Simulation summary

FeAs2 (010)/tetragonal ZrO2 (100) was studied in r²SCAN+rVV10, where its work of separation equals 0.430 J m-2, its d_min (film–substrate) equals 1.82 Å and its interface dipole equals 2.06 eV. NbFeSb (100)/CuCrO2 (1-102) was studied in r²SCAN+rVV10, where its d_min (film–substrate) equals 1.93 Å and its interface dipole equals -0.269 eV. Within dielectric-dependent PBE0, a film of a-Sr0.5Ta0.5O1.5N0.17 on 4H-SiC (remark: a learned potential made the glass) is found to have a computed Eg of the dielectric of 5.61 eV. Within r²SCAN+rVV10, Au(001) on Nb2O5(100) (B-type pentoxide structure) (remark: this method failed a lab check: a work of adhesion's change between two substrates) is found to have a work of separation of 0.640 J m-2, a work of adhesion (limited to the metal's work of cohesion) of 0.642 J m-2 and a wetting angle of 123 degrees. Within DFT (r2SCAN), Rb2LaNb2O7Cl (P4/mmm) is found to have a mass per unit volume of 4.69 g/cm³, an energy relative to competing phases of 19 meV/atom and an atomization energy per atom of 5.99 eV atom⁻¹. Nb3Pt (111)/Cu (111), coincidence cell 3 was studied in r²SCAN+rVV10, where its work of separation equals 3.49 J m-2, its d_min (film–substrate) equals 2.41 Å and its Φ(Nb3Pt) − Φ(Cu) equals -0.921 eV. Within r²SCAN with HSE06 band edges, the Ni3Ti/a-Al2O3 interface (remark: a learned potential made the glass; doubtful) is found to have a p-type Schottky barrier of 4.20 eV. Within r²SCAN+rVV10 with HSE06 band edges, P3121 Se(10-10) on I4/mmm Ba2SnO4(001) is found to have a valence band offset Ev(Se) − Ev(Ba2SnO4) of 1.37 eV and a conduction band offset Ec(Se) − Ec(Ba2SnO4) of -1.48 eV.